Simulation summary

r2SCAN predicts that Ru3As2 in P-3m1, #164 has a density of states N(E) averaged over approximately E_F ± 0.2 eV of 0.568 states/eV per atom.
evGW@r2SCAN gives In3GaP3As in Cm, #8 ((001) plane strained biaxially by -1.2%) a calculated minimum vertical band gap of 1.260 eV.
PBEsol predicts that PdNiIn2 in P4/mmm, #123 has a lowest optical phonon frequency at Γ (imaginary shown as negative) of 102.0 cm^-1, a phonon-limited basal-plane resistivity at 300 K of 9.919 micro-ohm cm, a c-axis resistivity due to electron-phonon scattering at 300 K of 11.26 micro-ohm cm, an e-ph coupling constant of 0.434 and an electron mean free path at 300 K of 11.06 nm.
HSE06+D3(BJ) predicts that BiY3Se6 in Pm, #6 has a formation energy of -1.7 eV per atom.
r2SCAN gives Nb2Mo3 in R-3m a lowest optical phonon frequency at Γ (imaginary shown as negative) of 200.0 cm^-1.
PBEsol predicts that K2AlH5 in P4/mmm has a lowest optical phonon frequency at Γ (imaginary shown as negative) of 101.7 cm^-1.
r2SCAN gives ScZn3InO6 in R3m, #160 a hole effective mass m_h* harmonically averaged over directions of 1.282 m₀.
SG4 gives YMoC2 in P63/mmc, #194 a lowest optical phonon frequency at Γ (imaginary shown as negative) of 132.0 cm^-1.